diffusion of the Al vacancy along the Σ5 (210)[001] symmetric tilt grain boundary in CsCl-type NiAl by RPBE (remark: not checked against measurements) => E_segr vs the same defect in bulk NiAl (<0 = bound) -0.33 eV